Calculated properties

Within HSE06 hybrid DFT, PbCN2 (R-3m, #166) is found to have a calculated E_g^dir of 3.08 eV and a calculated band gap with SOC of 1.62 eV.

Zr2Se (P63/mmc, #194) was studied in r²SCAN+rVV10, where its ΔH_f equals -1.0 eV atom⁻¹.

Within r²SCAN+rVV10, Na2AgAlP2 (Cmce, #64) is found to have a density of 3.47 g/cc, a formation energy with respect to competing phases of 19 meV/atom and a cohesive energy per atom of 3.23 eV atom⁻¹.

Within r2SCAN meta-GGA, the (103) surface of LiLaAuGe2 (I-4m2) (remark: on the AuGe side of (103), N next to La, H to Ge and La) is found to have a NH3 dissociation barrier relative to the adsorbed molecule at the r2SCAN level of 1.30 eV, an energy barrier for dissociating gaseous NH3 on the surface (r²SCAN) of 0.35 eV, a r2SCAN dissociative adsorption energy of NH3 (adjacent fragments) of -0.04 eV and an E_TS for NH3 dissociation in r2SCAN of 0.355 eV.

Within RPBE, a (11-20)-oriented HfTiAl surface (P63/mmc, #194) is found to have an E_ad of Cl using RPBE of -2.37 eV.

The (001) surface of TiTaCu (P4/nmm) was studied in r2SCAN meta-GGA, where its workfunction equals 4.4 eV.

Within r²SCAN+rVV10, Ca2ZnBi2 (Cmc21, #36) is found to have a volume per atom of 29 Å^3/atom.

Within vdW-DF-cx, Pd3S4 (R-3m, #166) is found to have a ΔH_f of -0.2 eV atom⁻¹.

Ba4Zr3O10 (I4/mmm) was studied in HSE06 hybrid DFT, where its calculated band-gap energy equals 4.7 eV.

Within the study of adsorption in HSE06+D4 (starting from r²SCAN's structures), the (20-1) surface of Nb2NiSi2 (C2/m) is found to have an adsorption energy ΔE_O calculated with HSE06+D4 of -0.972 eV.

YSc2S4 (C2/m, #12) was studied in r2SCAN meta-GGA, where its surface energy weighted by Wulff facet area fractions equals 0.57 J/m², its Wulff area ratio A_{hkl}/A_total for the dominant form equals 59 %, its Wulff shape flatness equals 1.151, its elongation of the equilibrium crystal habit equals 1.01, its equilibrium crystal shape (ECS) sphericity Ψ equals 0.84 and its energy of formation for a particle 5 nanometres in size equals -2.163 eV atom⁻¹.

The hydrogen interstitial in Bi2Se3 (C2/m, #12) was studied in the study of a defect (r²SCAN+rVV10, against HSE06's band edges), where its defect formation energy (DFE) with E_F at the center of the band gap, under defect-favoring growth conditions equals 0.56 eV.